{"formula": "Ni2ZnAl", "sg": "Fm-3m", "xc": "r2SCAN", "shear modulus [GPa]": 52, "Young's modulus [GPa]": 141}
{"formula": "LuSBr", "sg": "P2_1/c", "xc": "r2SCAN", "shear modulus [GPa]": 28, "Young's modulus [GPa]": 71}
{"formula": "Rb2WBr6Cl", "sg": "I41/amd", "xc": "r2SCAN", "shear modulus [GPa]": 3, "Young's modulus [GPa]": 8}
{"formula": "BeAlB2", "sg": "P3m1", "xc": "r2SCAN", "shear modulus [GPa]": 66, "Young's modulus [GPa]": 168}
{"formula": "CuBe4Al", "sg": "R-3m", "xc": "r2SCAN", "shear modulus [GPa]": 120, "Young's modulus [GPa]": 276}
{"formula": "Y4Ru5Ir3B8", "sg": "C2", "xc": "PBE", "shear modulus [GPa]": 53.5, "Young's modulus [GPa]": 147}
{"formula": "Re2Ir3Cu", "sg": "Amm2", "xc": "r2SCAN", "shear modulus [GPa]": 148, "Young's modulus [GPa]": 389}
{"formula": "PtF4 (platinum(IV) fluoride)", "sg": "Fdd2", "xc": "r²SCAN+rVV10", "shear modulus [GPa]": 22, "Young's modulus [GPa]": 57}
{"formula": "perovskite thulium chromite", "xc": "PBE", "shear modulus [GPa]": 96.8, "Young's modulus [GPa]": 249}
{"formula": "Li2SiS3", "sg": "Cmc2_1", "xc": "r²SCAN+rVV10", "shear modulus [GPa]": 19, "Young's modulus [GPa]": 49}
{"formula": "rock-salt cadmium(II) telluride", "experimental value": "CdTe (F-43m): shear modulus 14.2 GPa; CdTe (zincblende, F-43m): Young's modulus 37 GPa", "xc": "r2SCAN", "shear modulus [GPa]": 22, "Young's modulus [GPa]": 58}
{"formula": "VMo2C2", "sg": "R-3m", "xc": "r2SCAN", "shear modulus [GPa]": 128, "Young's modulus [GPa]": 334}
{"formula": "Cs2KBiCl6", "sg": "P2_1/c", "xc": "r²SCAN+rVV10", "shear modulus [GPa]": 6, "Young's modulus [GPa]": 16}
{"formula": "CeRu3B2", "sg": "P6/mmm", "xc": "r2SCAN", "shear modulus [GPa]": 111, "Young's modulus [GPa]": 289}
{"formula": "spinel zinc cobaltite", "xc": "r2SCAN", "shear modulus [GPa]": 92, "Young's modulus [GPa]": 243}
{"formula": "CeCo3B2", "sg": "P6/mmm", "case": "spin-paired calculation", "xc": "r2SCAN", "shear modulus [GPa]": 124, "Young's modulus [GPa]": 314}